compound	space group	functional	result
La3Pt2	R-3, #148	DFT-r2SCAN	density 9.59 g/cm³; energy above competing phases 11 meV/atom; cohesive energy 5.68 eV/atom; states at Fermi level 0.89 per eV per atom
HoRu2SiC	Cmcm, #63	DFT-r2SCAN	density 9.14 g/cm³; energy above competing phases -72 meV/atom; states at Fermi level 0.44 per eV per atom
Fe5Co4	I4/mmm, #139	DFT-r2SCAN	density 8.33 g/cm³; energy above competing phases 53 meV/atom; cohesive energy 4.85 eV/atom; states at Fermi level 0.43 per eV per atom
benitoite-type BaSnSi3O9	-	DFT-r2SCAN	density 4.12 g/cm³; energy above competing phases -28 meV/atom; cohesive energy 6.10 eV/atom
Zn2Co3O8	P6_3mc, #186	DFT-r2SCAN	density 5.69 g/cm³; energy above competing phases 44 meV/atom; cohesive energy 4.33 eV/atom
Sc5SeS5	C2/m, #12	DFT-r2SCAN	density 3.57 g/cm³; energy above competing phases 42 meV/atom; cohesive energy 5.52 eV/atom; states at Fermi level 0.37 per eV per atom
KLiS	P4/nmm, #129	DFT-r2SCAN	density 2.01 g/cm³; energy above competing phases -41 meV/atom; cohesive energy 3.22 eV/atom
Ba3Ag3Zn	Cmcm, #63	DFT-r2SCAN	density 5.96 g/cm³; energy above competing phases 46 meV/atom; cohesive energy 2.54 eV/atom; states at Fermi level 0.63 per eV per atom